Simulation summary

PET-MAD-S 1.6 (machine-learned potential) gives Y3Sc7 (C2/m) a VRH shear modulus G of 19.06 GPa, a Hill-averaged Young's modulus of 50.06 GPa, an isotropic Poisson ratio (VRH) of 0.313, a polycrystalline longitudinal sound velocity of 4.468 km s⁻¹, a transverse acoustic velocity vT in polycrystalline form of 2.331 km s⁻¹ and an elastic Debye temperature θD of 257.2 K.
PET-OMAD-S (machine-learned potential) gives monoclinic ordered BaSe0.2S0.6Te0.2 (Cm) a VRH shear modulus G of 21.55 GPa, a Hill-averaged Young's modulus of 54.75 GPa, a max. Γ phonon freq. (computed cell) of 196.8 1/cm, an E_mix (ref. Ba5Se4Te and Ba5S4Te, both I4/m) of 2.368 meV atom⁻¹, an isotropic Poisson ratio (VRH) of 0.270 and a polycrystalline longitudinal sound velocity of 3.796 km s⁻¹.
PET-OMAD-S (machine-learned potential) predicts that orthorhombic Ta6W5Mo (Immm) has a VRH shear modulus G of 57.83 GPa, a Hill-averaged Young's modulus of 160.0 GPa, an isotropic Poisson ratio (VRH) of 0.384, a polycrystalline longitudinal sound velocity of 4.172 km s⁻¹, a transverse acoustic velocity vT in polycrystalline form of 1.811 km s⁻¹ and an elastic Debye temperature θD of 239.3 K.
MACE-MPA-0 (machine-learned potential) predicts that triclinic Cr5WOs2S8 (P1) has a VRH shear modulus G of 35.96 GPa, a Hill-averaged Young's modulus of 96.88 GPa, a max. Γ phonon freq. (computed cell) of 364.1 1/cm, an isotropic Poisson ratio (VRH) of 0.347, a polycrystalline longitudinal sound velocity of 4.437 km s⁻¹ and a transverse acoustic velocity vT in polycrystalline form of 2.148 km s⁻¹.